Simulation summary

Within RPBE, the Σ21 coincidence site lattice (4-21)[11-2] symmetric tilt boundary in face-centred cubic Ir (remark: not checked against measurements) is found to have a work of separation of 3.78 J m⁻².